First-principles data

## LuSc3CS3 [Amm2]
DFT-r2SCAN results
density of states within about 0.4 eV of the Fermi level: 0.304 states/eV per atom
energy of mixing from Sc4CS3 and Lu4CS3 in the Cmmm structure: -2.718 meV/atom